Simulation summary

With r2SCAN, we obtain for TaPd12Al3 (P4/mmm) a states at Fermi level with spin-orbit coupling of 0.46 per eV per atom. With r2SCAN, we obtain for LaNiRh4Sn2 (#166) a states at Fermi level with spin-orbit coupling of 0.65 per eV per atom.